Simulation summary

PET-OMat-S (machine-learned potential) predicts that hcp Cd ([0001], [11-20] shear strain component = +3%) (remark: without LO-TO splitting) has a highest zone-center phonon of 99 cm-1.
r2SCAN0 predicts that NaTlO2 in R-3m, no. 166 has a calculated smallest direct gap of 2.892 eV.